r²SCAN predicts that Bi2Ti2O7 (bismuth titanium oxide) in P212121 has a magnetic moment of 0.00 μB/atom. HSE predicts that Ge3Se5F2 in P-1 has a calculated band gap Eg of 2.31 eV. r²SCAN gives a neutral O monovacancy in NaLiBe3O4 (sodium lithium beryllium oxide) in P-1 a change in total cell magnetization due to one vacancy of 0.00 μ_B. r²SCAN predicts that TcSn15Ge31Si16S in P1 has a mass density of 4.91 g/cm³, an energy above the convex hull of competing phases of 119 meV atom⁻¹ and an energy of cohesion of 3.88 eV per atom.